Computed values

Formula	Space group	Theory	Result
triclinic HoWO$_{4}$Br	P-1	r2SCAN	electron occupation of the 5d subshell per holmium atom 1.2; VBM-referenced center of mass of the occupied Ho 5d partial DOS -3.93 eV; electron occupation of the 5d subshell per tungsten atom 3.1; VBM-referenced center of mass of the occupied W 5d partial DOS -5.27 eV; electron occupation of the 2p subshell per oxygen atom 4.8; VBM-referenced center of mass of the occupied O 2p partial DOS -3.76 eV
orthorhombic Sc$_{6}$Rh$_{5}$Zn	Immm	r2SCAN	electron occupation of the 3d subshell per scandium atom 1.8; centroid of the occupied Sc 3d PDOS (E$_{F}$ = 0) -2.43 eV; electron occupation of the 4d subshell per rhodium atom 8.4; centroid of the occupied Rh 4d PDOS (E$_{F}$ = 0) -2.83 eV; electron occupation of the 3d subshell per zinc atom 9.9; centroid of the occupied Zn 3d PDOS (E$_{F}$ = 0) -7.53 eV